DFT results

Compound; Space group; Case; Theory; Result
Ti2HfSi2; P4/mbm, #127; (100) face, 3.4 Å thick film; PBEsol+DMFT; "largest long-lived d-shell local moment in the paramagnetic state 0.347 Bohr magnetons; maximum equal-time d-shell moment 1.673 Bohr magnetons; quasiparticle mass enhancement factor m*/m_b 1.212"
Mn4WTi; F-43m, #216; magnesium incorporated on the titanium sublattice, substituted fraction x = 1/4; r²SCAN+rVV10; DOS near E_F (about ±0.4 eV) 1.257 states/eV per atom